At the HSE level, cubic Cs₂MnBr₆ [Fm-3m, No. 225] shows a magnetic moment of 0.33 μB per atom.
According to LDA+U, the (101) surface of MnFe2F8 [I-42m] (8.7 Å film) (remark: not the ground state) has a magnetic moment of 1.36 μB per atom.
According to SOGGA, rhombohedral FeRh₄Si₂ [R-3m, No. 166] has a magnetic moment of 0.58 μB per atom.
According to GGA-PBEsol, Co [Fm-3m] has a magnetic moment of 1.61 μB per atom. In the lab, it shows a saturation moment per atom of 1.751 μB (fcc, extrapolated from measurements above the hcp-fcc transformation).